Calculated properties

According to HSE06 on r2SCAN geometries, an O atom (bonded to 3 Ga; 1.94 Å from the defect) at an O vacancy (charge +2; the missing O was bonded to 3 Ga; nearest metals Ga at 1.9 Å, Ga at 2.1 Å, Ga at 2.4 Å, Ga at 3.5 Å and Ga at 3.5 Å) in Ga2O3 in the amorphous phase (remark: such values missed their lab check; a learned potential made the glass) has a quadrupole coupling C_Q of ¹⁷O of 5.93 MHz.
According to LAK on r2SCAN geometries, an O atom (of a hydroxyl; neighbours Zn at 2.05 Å (which has 5 O), Zn at 2.05 Å (4 O); H at 0.974 Å; 0.97 Å from the defect) at interstitial H (charge -1; as a hydroxyl; nearest metals Zn at 2.5 Å, Zn at 2.7 Å, In at 2.8 Å, In at 2.8 Å and In at 3.0 Å) in amorphous In-Zn oxide (In:Zn = 1:1) (remark: such values missed their lab check; a learned potential made the glass; it may ionize in a larger cell; metals trap two of the electrons, and in HSE06 such forms are almost never as stable as charge +1) has a quadrupole coupling C_Q of ¹⁷O of -6.54 MHz and a field-gradient asymmetry η of 0.23.
According to LAK on r2SCAN geometries, an O atom (bonded to 2 Ga and 1 Zn; 3.44 Å from the defect) at interstitial H (charge +1; as a hydroxyl; nearest metals Zn at 2.4 Å, Zn at 2.4 Å, Zn at 2.4 Å, Zn at 2.7 Å and Ga at 2.7 Å) in amorphous gallium zinc oxide with an atomic Ga:Zn ratio of 1:1 (remark: such values missed their lab check; a learned potential made the glass) has a quadrupole coupling C_Q of ¹⁷O of 5.23 MHz.
According to r2SCAN meta-GGA, an O atom (bonded to 3 In and 1 Zn; 2.77 Å from the defect) at an O vacancy (charge +2; the missing O was bonded to 1 In and 2 Zn; nearest metals Zn at 2.0 Å, In at 2.2 Å, Zn at 2.4 Å, Ga at 2.7 Å and Ga at 2.7 Å) in InGaZnO4 in the amorphous phase (remark: such values missed their lab check; a learned potential made the glass) has a quadrupole coupling C_Q of ¹⁷O of 3.84 MHz and a field-gradient asymmetry η of 0.78.